| crystal | symmetry | functional | maximum local magnetic moment [Bohr magnetons] | spontaneous magnetization [T] | energy change from FM to the most stable non-FM ordering [meV per magnetic atom] |
|---|---|---|---|---|---|
| BiMnSbO$_{6}$ | #149 | r2SCAN+U | 2.63 | 0.00 | -6 |